Simulation summary

* orthorhombic ordered AlP0.25As0.75 in Pmm2, orthorhombic, +0.75% equibiaxial strain in (001): PET-MAD-S 1.6+D3(BJ) (machine-learned potential) strain energy 0.841 meV atom⁻¹, average in-plane stress (tensile positive) 0.812 GPa
* zinc-blende ZnS, (001) plane strained biaxially by +2%, remaining dimensions unchanged: DFT (PBE) strain energy 7.471 meV atom⁻¹, average in-plane stress (tensile positive) 2.834 GPa
* rhombohedral ordered HgSe0.25Te0.75 in R3m, rhombohedral, +1% [0001] uniaxial strain, lateral dimensions fixed: MACE-MPA-0+D3(BJ) (machine-learned potential) strain energy 0.667 meV atom⁻¹, uniaxial tensile stress (negative in compression) 0.629 GPa
* cubic BaTiO3 in Pm-3m, cubic, -1.5% equibiaxial strain in (110): rigid-ion Morse (force field) strain energy 6.465 meV atom⁻¹, average in-plane stress (tensile positive) -5.506 GPa
* Ga1 Hg1 S1 Se1, 2D sheet, isotropic in-plane strain of +2%: PET-OMat-S (machine-learned potential) strain energy 4.597 meV atom⁻¹, mean normal membrane stress (tension positive) 1.222 N/m
* monoclinic ordered Ga0.75Al0.25P0.5As0.5 in Cm, monoclinic, uniaxial strain ε = -0.75% along [001]: GFN1-xTB (tight binding) strain energy 0.332 meV atom⁻¹, uniaxial tensile stress (negative in compression) -0.651 GPa
* tetragonal O6 Sn1 Sr2 Zr1 in I4/m, tetragonal, +1.5% equibiaxial strain in (001): rigid-ion Morse (force field) strain energy 5.525 meV atom⁻¹, average in-plane stress (tensile positive) 4.193 GPa
* Ge1 S1 Sb2 Te3, 2D sheet, -1.5% in-plane uniaxial strain perpendicular to the shortest lattice vector: DFT (r2SCAN) strain energy 1.040 meV atom⁻¹, σ2D (uniaxial, tensile positive) -1.111 N/m